First-principles data

When Y$_{4}$ZrRu$_{2}$N (space group C2/c) is calculated with r²SCAN, the ΔH$_{f}$ is -0.73 eV atom⁻¹.
When Co9Al7 (space group Pm-3m) is calculated with r²SCAN, the ΔH$_{f}$ is -0.44 eV atom⁻¹.
When YAsO3 (space group P21/c) is calculated with r2SCAN+rVV10, the ΔH$_{f}$ is -2.72 eV atom⁻¹.
When ZnO (zincite, P63mc) is measured, the formation enthalpy is -348.28 kJ/mol (298 K). We ran r2SCAN+rVV10 on ZnO (space group P4/nmm) and found that its ΔH$_{f}$ is -1.33 eV atom⁻¹.
We ran r2SCAN+rVV10 on MgGa$_{2}$S$_{4}$ (space group Fd$\bar{3}$m) and found that its ΔH$_{f}$ is -0.97 eV atom⁻¹.
We ran r²SCAN on Zr$_{5}$Fe$_{24}$ (space group I$\bar{4}$3m) and found that its ΔH$_{f}$ is -0.01 eV atom⁻¹.
We ran r²SCAN on NaTaSe$_{2}$ (space group P6$_{3}$/mmc) and found that its ΔH$_{f}$ is -1.10 eV atom⁻¹.
We ran r2SCAN+U on Cu$_{5}$Co$_{3}$GaAlO$_{10}$ (space group R3m) and found that its ΔH$_{f}$ is -1.43 eV atom⁻¹.
When Co3RuB5 (space group I41/amd) is calculated with r²SCAN, the ΔH$_{f}$ is -0.14 eV atom⁻¹.
We ran r2SCAN+rVV10 on AlTiN2 (space group R-3m) and found that its ΔH$_{f}$ is -1.64 eV atom⁻¹.
Experiment gives Si2Te3 (P-31c) a formation enthalpy of -18.3 kcal/mol (mass spectrometry of vapour). When Si$_{2}$Te$_{3}$ (space group R$\bar{3}$m) is calculated with vdW-DF-cx, the ΔH$_{f}$ is 0.03 eV atom⁻¹.
When Cu2TiTe3 (space group Pmmn) is calculated with r2SCAN+rVV10, the ΔH$_{f}$ is -0.43 eV atom⁻¹.
When SrIrO$_{3}$ (space group R$\bar{3}$) is calculated with r²SCAN, the ΔH$_{f}$ is -1.72 eV atom⁻¹.
Experiment gives In2Se3 (phase not stated) a formation enthalpy of -82 kcal/mol (298 K). We ran r2SCAN+rVV10 on In$_{2}$Se$_{3}$ (space group P$\bar{3}$m1) and found that its ΔH$_{f}$ is -0.65 eV atom⁻¹.
We ran HSE on Mg$_{4}$ZrN$_{4}$ (space group Cmcm) and found that its ΔH$_{f}$ is -0.98 eV atom⁻¹.
We ran optB86b-vdW on Pt$_{2}$IrSe$_{4}$ (space group R$\bar{3}$m) and found that its ΔH$_{f}$ is -0.26 eV atom⁻¹.
When LiMoO2 (space group P-1) is calculated with HSE, the ΔH$_{f}$ is -1.96 eV atom⁻¹.
As measured, InS (Pnnm) has a formation enthalpy of -133.9 kJ/mol (298 K). We ran r2SCAN+rVV10 on InS (space group I4/mmm) and found that its ΔH$_{f}$ is -0.69 eV atom⁻¹.
We ran HSE06+D3 on CsZnInAs$_{2}$ (space group I$\bar{4}$m2) and found that its ΔH$_{f}$ is -0.47 eV atom⁻¹.
When In$_{11}$S$_{16}$ (space group P$\bar{4}$m2) is calculated with r²SCAN, the ΔH$_{f}$ is -0.75 eV atom⁻¹.
We ran r²SCAN on Sc$_{4}$SbTe$_{3}$ (space group Pm$\bar{3}$m) and found that its ΔH$_{f}$ is -1.25 eV atom⁻¹.
When Ca$_{2}$MoRe$_{2}$O$_{12}$ (space group C2/c) is calculated with r²SCAN, the ΔH$_{f}$ is -2.35 eV atom⁻¹.
When GaSiPN4 (space group I212121) is calculated with r²SCAN, the ΔH$_{f}$ is -0.75 eV atom⁻¹.
We ran r²SCAN on Re$_{4}$Os$_{2}$Ir (space group P6$_{3}$/mmc) and found that its ΔH$_{f}$ is -0.12 eV atom⁻¹.